Simulation summary

Compound; Case; Functional; Remark; Result
OH-terminated amorphous SiO2 (4.1 OH nm⁻²); "(ethylcyclopentadienyl)(pyrrolyl)ruthenium adsorbed on a full inhibitor layer of acetic acid (bound by AcOH + OH* → C2H3O2* + H2O; 3.4 per nm²), less one molecule per cell,, 1.45 nm² cell, gas at 10 Pa"; transition-state theory on r2SCAN+rVV10; "not checked against measurements; one patch of a glass that a learned potential made; the slab has a lower form; with estimated vibrations"; lg θ_eq for molecular adsorption at 250 °C, with no reactions considered -5.1
amorphous Si3N4 with 4.3 NH2 and 4.3 NH per 100 Å² of surface; "HfI4 adsorbed on a full inhibitor layer of acetylacetone (enol) (bound by Hacac + NH2* → C5H7O2* + NH3; 3.4 per nm²), 1.16 nm² cell, gas at 10 Pa"; transition-state theory on r2SCAN+rVV10; "not checked against measurements; one patch of a glass that a learned potential made; the slab has a lower form; with estimated vibrations"; lg θ_eq for molecular adsorption at 250 °C, with no reactions considered -1.7
OH-terminated amorphous HfO2 (6.7 OH nm⁻²); "MoCl5 adsorbed on a full inhibitor layer of acetylacetone (enol) (bound by Hacac + OH* → C5H7O2* + H2O; 3.3 per nm²), less one molecule per cell,, 1.19 nm² cell, gas at 10 Pa"; transition-state theory on r2SCAN+rVV10; "not checked against measurements; one patch of a glass that a learned potential made; with estimated vibrations"; lg θ_eq for molecular adsorption at 400 °C, with no reactions considered -7.4
OH-terminated amorphous Al2O3 (7.2 OH nm⁻²); "tetrakis(dimethylamido)hafnium adsorbed on a full inhibitor layer of aniline (bound by aniline + OH* → C6H6N* + H2O; 4.5 per nm²), less one molecule per cell,, 1.11 nm² cell, gas at 10 Pa"; transition-state theory on rev-vdW-DF2//r2SCAN+rVV10; "not checked against measurements; one patch of a glass that a learned potential made; the slab has a lower form; with estimated vibrations"; lg θ_eq for molecular adsorption at 250 °C, with no reactions considered -10.1
bare Ru(0001) slab; 2,2,6,6-tetramethyl-3,5-heptanedione (enol) adsorbed, 1.57 nm² cell, gas at 10 Pa; transition-state theory on optB88-vdW//r2SCAN+rVV10; not checked against measurements; lg θ_eq for molecular adsorption at 250 °C, with no reactions considered 0.0
TiN (100), bare; "tetrakis(dimethylamido)hafnium adsorbed on a full inhibitor layer of 3-hexyne (bound by hexyne → C6H9* + ½ H2; 2.8 per nm²), less one molecule per cell,, 1.78 nm² cell, gas at 10 Pa"; transition-state theory on r2SCAN+rVV10; "not checked against measurements; its electronic state is in doubt; with estimated vibrations"; lg θ_eq for molecular adsorption at 250 °C, with no reactions considered -6.0
bare W(110) slab; dichlorodimethylsilane adsorbed, 1.13 nm² cell, gas at 10 Pa; transition-state theory on rev-vdW-DF2//r2SCAN+rVV10; this method missed its lab check on desorption; lg θ_eq for molecular adsorption at 250 °C, with no reactions considered -6.4